Simulation summary

TiGeAs in I4mm by HSE06 → formation energy per atom -0.49 eV/atom
WHfSi2 in P21/m by PBEsol → formation energy per atom -0.45 eV/atom